Computed values

- otherwise H-covered Ge0.875Sn0.125(001)-2×1, strained to the lattice of Ge (−1.9%), reaction Si2H6(g) → SiH3* + SiH3* (dissociative adsorption) at the two atoms of one dimer (bare Ge and bare Ge), 2.56 nm² cell: r2SCAN+rVV10 (remark: one random arrangement of the alloy) length of the new Si-Ge bond in the product (shorter of two) 2.37 Å, length of the new Si-Ge bond in the product (longer of two) 2.38 Å